Computed values

an O vacancy near the interface of nitrided SiO2 on the polar faces of 4H-SiC, 5.4 Å into the amorphous SiO2 from interface 2, the C face, (000-1), of 4H-SiC against nitrided SiO2, at a site bonded to 2 Si by HSE06 (remark: one site in one model; a metastable level; a lower state of another sort isn't counted; not converged with the cell's size; this method missed its lab check) => Fermi level above the 4H-SiC VBM at which charge states +2 and +1 have equal formation energy 1.01 eV, energy of the 4H-SiC CBM above the +2/+1 transition level 2.12 eV, E(+2/+1) − E$_V$, with E$_V$ of amorphous SiO$_2$ 3.33 eV, energy from the +2/+1 transition level up to the amorphous SiO$_2$ CBM 4.14 eV